Q: What does r²SCAN give for Ni₂CuC₂ in P3̄m1, no. 164?
A: The density is 6.29 g/cm³, the energy above competing phases is 111 meV/atom, the cohesive energy is 5.57 eV/atom and the states at Fermi level is 0.56 per eV per atom.

Task: estimate the r²SCAN result for Pt₂CuAl in I4/mmm, no. 139.
Answer: density 14.50 g/cm³, energy above competing phases -51 meV/atom, cohesive energy 5.47 eV/atom and states at Fermi level 0.23 per eV per atom

Q: What does r²SCAN give for Ta₂RuAu in P4/mmm, no. 123?
A: The density is 16.39 g/cm³, the energy above competing phases is 76 meV/atom, the cohesive energy is 6.62 eV/atom and the states at Fermi level is 0.65 per eV per atom.

Q: What does r²SCAN give for Eu₃Dy₂Si₃ in P6₃/mcm, no. 193?
A: The density is 6.67 g/cm³, the energy above competing phases is 56 meV/atom and the states at Fermi level is 0.72 per eV per atom.

Task: estimate the r2SCAN+rVV10 result for Fe₅AsN₄ in Pmm2, no. 25.
Answer: density 5.88 g/cm³, energy above competing phases 60 meV/atom, cohesive energy 4.80 eV/atom and states at Fermi level 0.19 per eV per atom

Q: What does r²SCAN give for Sr₃Y₂Si₃ in P2₁/c, no. 14?
A: The density is 3.55 g/cm³, the energy above competing phases is 33 meV/atom, the cohesive energy is 4.05 eV/atom and the states at Fermi level is 0.34 per eV per atom.

Task: estimate the r²SCAN result for ZnHfF₆ in I4/m, no. 87 (treated as non-magnetic).
Answer: density 4.72 g/cm³ and cohesive energy 4.99 eV/atom

Q: What does r²SCAN give for MnGaAs₂ in I4̄2d, no. 122?
A: The density is 4.93 g/cm³, the energy above competing phases is 176 meV/atom, the cohesive energy is 3.23 eV/atom and the states at Fermi level is 0.21 per eV per atom.

Task: estimate the r2SCAN+U result for LaMnHfO₅ in Pc, no. 7.
Answer: density 7.09 g/cm³ and energy above competing phases 59 meV/atom

Q: What does r2SCAN+rVV10 give for Sc2S3 in C2/m?
A: The density is 2.94 g/cm³ and the cohesive energy is 5.74 eV/atom.
Experiment gives Sc2S3 (Fddd) a density of 2.91 g/cm³ and a cohesive energy of 5.71 eV per atom (heats of formation).

Q: What does r2SCAN+rVV10 give for Ga₂SiS₅ in Imm2, no. 44?
A: The density is 3.23 g/cm³, the energy above competing phases is 25 meV/atom and the cohesive energy is 4.05 eV/atom.

Q: What does r2SCAN+U give for CoFe₃In₄O₁₂ in P6₃/mmc, no. 194?
A: The density is 6.25 g/cm³ and the energy above competing phases is 41 meV/atom.

Task: estimate the r2SCAN+rVV10 result for ZrSn2Se6 in C2/m.
Answer: density 5.63 g/cm³, energy above competing phases 43 meV/atom and cohesive energy 4.01 eV/atom

Q: What does r2SCAN+U give for Ba₂BiCoO₅ in P1̄, no. 2?
A: The density is 6.74 g/cm³ and the energy above competing phases is 31 meV/atom.

Q: What does r²SCAN give for Ca4ScV3O12 in Ia-3?
A: The density is 3.58 g/cm³, the energy above competing phases is 13 meV/atom, the cohesive energy is 6.17 eV/atom and the states at Fermi level is 0.43 per eV per atom.

Task: estimate the r²SCAN result for SrSnC in Ama2, no. 40.
Answer: density 4.77 g/cm³, energy above competing phases 17 meV/atom, cohesive energy 4.74 eV/atom and states at Fermi level 0.25 per eV per atom

Task: estimate the r²SCAN result for AgNbO₄ in P2₁/m, no. 11.
Answer: density 5.80 g/cm³, energy above competing phases 36 meV/atom and cohesive energy 5.16 eV/atom

Task: estimate the r²SCAN result for Ru₃Ge in P6₃/mmc, no. 194.
Answer: density 11.28 g/cm³, energy above competing phases 265 meV/atom, cohesive energy 5.56 eV/atom and states at Fermi level 0.92 per eV per atom

Q: What does r²SCAN give for YCo₅ in Imma, no. 74?
A: The density is 7.70 g/cm³, the energy above competing phases is 12 meV/atom, the cohesive energy is 4.71 eV/atom and the states at Fermi level is 0.73 per eV per atom.
When YCo5 (hexagonal, P6/mmm) is measured, the density is 7.59 g/cm³.

Task: estimate the r²SCAN result for Bi₂ZrO₆ in P312, no. 149.
Answer: density 7.64 g/cm³, energy above competing phases 110 meV/atom and cohesive energy 4.90 eV/atom

Q: What does r2SCAN+U+rVV10 give for Co₂ClF₃ in P4₂/m, no. 84?
A: The density is 4.35 g/cm³ and the energy above competing phases is 32 meV/atom.

Task: estimate the r²SCAN result for Be6P3N in I-4m2.
Answer: density 2.20 g/cm³ and cohesive energy 4.20 eV/atom

Task: estimate the r2SCAN+U result for La₂Mo₂O₇ in I4₁/a, no. 88.
Answer: density 6.44 g/cm³ and energy above competing phases -7 meV/atom

Q: What does r²SCAN give for CaCo₂AlSi₂ in Cmmm, no. 65?
A: The density is 4.56 g/cm³, the energy above competing phases is 184 meV/atom, the cohesive energy is 4.44 eV/atom and the states at Fermi level is 0.65 per eV per atom.